Simulation summary

formula & symmetry & case & functional & remark & result \\
\hline
Zn2OS & Pmmn & - & LDA & - & V/N 12.9 Å3/atom \\
Ga5In2P3As4 & R3m, rhombohedral & - & LC-ωPBE & - & V/N 22.1 Å3/atom \\
ZnMg2O3 & P-3m1, trigonal & at the lattice parameters of Mg2CdO3 & HSE06 & - & calculated smallest valence-to-conduction band gap at the same k-point 4.113 eV \\
CsRbCaClI3 & Imm2 & - & AM05 & doubtful: it includes the strain energy of another functional's geometry & formation energy -1.77 eV atom⁻¹ \\
VTaZnO6 & P1, triclinic & ε_biax = +3% in the (001) plane & AM05 & - & calculated energy band gap 2.45 eV \\
SrCAs2 & R-3m, rhombohedral & - & r2SCAN & - & crystallographic density D_x 3.041 g/cm3; avg. NN distance r_NN 2.118 angstrom; lattice parameter a 5.050 angstrom; length of lattice vector c 18.50 angstrom; mean radius of the first coordination shell around the arsenic site 1.755 angstrom \\
CuIr & P4mm, tetragonal & - & r2SCAN+SOC & - & density of states N(E) averaged over approximately E_F ± 0.2 eV 0.876 states/eV per atom \\
Al6InSb3As4 & C2/m, monoclinic & 8 GPa & LDA & - & V/N 18.7 Å3/atom \\
Ag3CoC6N6 & P-31m, trigonal & - & LDA & doubtful: it relaxed to a cell whose proportions differ from the given one's by over 8% & formation energy 0.38 eV atom⁻¹ \\
Li3H3I2ClBr3 & Cm & -0.5% biaxial strain in the (001) plane & MACE-MPA-0+D3(BJ) (machine-learned potential) & - & E_strain 0.117 meV atom⁻¹; mean in-plane stress (negative in compression) -0.154 GPa \\
Nb2MgB6 & P6/mmm, hexagonal & - & PBEsol & - & compression modulus 254 GPa \\
Cd2SiO4 & I-42d, tetragonal & at the lattice parameters of Zn2SiO4 & MS-B86bl & - & calculated smallest valence-to-conduction band gap at the same k-point 2.050 eV \\